{"compound": "Mg2Cd3SeTe4", "space_group": "No. 8", "method": "PBE", "hole mass (harmonic mean over directions) [m_e]": 0.505}
{"compound": "Ga4Al2P3SbAs2", "space_group": "No. 8", "method": "SCAN", "hole mass (harmonic mean over directions) [m_e]": 0.194}
{"compound": "Ga2AlPAs2", "space_group": "No. 44", "method": "PBE", "hole mass (harmonic mean over directions) [m_e]": 0.154, "shear modulus (Hill average) [GPa]": 43.16, "Young's modulus (Hill average) [GPa]": 106.9, "Poisson's ratio (Hill average)": 0.238, "Vickers hardness (empirical estimate) [GPa]": 6.518}
{"compound": "SnGeSi2O8", "space_group": "No. 6", "method": "RPBE", "hole mass (harmonic mean over directions) [m_e]": 1.421}
{"compound": "NaLi3H4", "space_group": "Pm-3m", "method": "PBE", "remark": "doubtful", "hole mass (harmonic mean over directions) [m_e]": 0.693}
{"compound": "calcium cadmium tin oxide CaCdSn2O6", "space_group": "No. 146", "method": "PBEsol", "hole mass (harmonic mean over directions) [m_e]": 2.099, "shear modulus (Hill average) [GPa]": 50.84, "Young's modulus (Hill average) [GPa]": 134.3, "highest zone-centre vibration of the computed cell [cm⁻¹]": 572.0, "energy of mixing from CaSnO3 and CdSnO3 in the R-3 structure [meV/atom]": -5.055, "Poisson's ratio (Hill average)": 0.321}
{"compound": "Sr4Ca4Sn3Ge", "space_group": "Pm", "method": "PBEsol", "remark": "doubtful: the gap is so narrow that the bands may be inverted", "hole mass (harmonic mean over directions) [m_e]": 0.351}
{"compound": "Ga2Al3PSb4", "space_group": "No. 160", "method": "r2SCAN", "hole mass (harmonic mean over directions) [m_e]": 0.148}
{"compound": "Sn2Ge4Se3Te3", "space_group": "Cm", "method": "PBE", "remark": "doubtful: the gap is so narrow that the bands may be inverted", "hole mass (harmonic mean over directions) [m_e]": 0.086}
{"compound": "cadmium zinc telluride Cd2ZnTe3", "space_group": "No. 36", "method": "PBEsol", "hole mass (harmonic mean over directions) [m_e]": 0.176}
{"compound": "indium gallium aluminum arsenide InGa2Al2As5", "space_group": "No. 119", "method": "revPBE+D3(BJ)", "hole mass (harmonic mean over directions) [m_e]": 0.133}
{"compound": "ZrTi2GeO8", "space_group": "No. 6", "method": "PBEsol", "remark": "doubtful", "hole mass (harmonic mean over directions) [m_e]": 4.402}